- InGaSe2 (Pm): PBE+D3(BJ) calculated lowest direct bandgap 0.460 eV
- Nb2Se3 (P21/m), (010) surface, 5.2 Å film: r2SCAN+D3(BJ)-ATM surface energy γ 0.91 J/m2
- Ge3Si3N8 (R-3m), neutral antisite germanium on the silicon sublattice (GeSi) (4-fold site), 28 atoms per supercell: HSE06@PBE calculated max. energy gap near EF 3.156 eV, calculated gap between the highest occupied and lowest unoccupied levels 3.156 eV
- (001) Mg2ZnO3 surface (I4/mmm), t_film = 12.7 Å: GGA-PBEsol electron affinity 2.32 eV
- Bi4Sb2Te9 (C2/m), sheet, 2L: MACE-MPA-0+D3(BJ) (machine-learned potential) cleaving energy 0.48 J/m2
- KLiBi2O6 (R32): WC (remark: doubtful: it includes the strain energy of another functional's geometry) ΔH_mix relative to LiBiO3 (R-3c) and KBiO3 (R-3c) 66.41 meV per atom
- (11-20) In2PSb surface (R3m), t_film = 8.8 Å: GGA-PBE (remark: doubtful: it includes the strain energy of another functional's geometry) surface energy γ 0.35 J/m2
- In2GeSiO7 (Cm): SevenNet-l3i5 (machine-learned potential) Hill-averaged shear modulus GH 50.50 GPa, VRH Young's modulus 134.4 GPa, ν (Hill average) 0.331, speed of sound (longitudinal, polycrystalline) 6.214 km/s, transverse acoustic velocity vT in polycrystalline form 3.124 km/s, ΘD (elastic) 444.7 K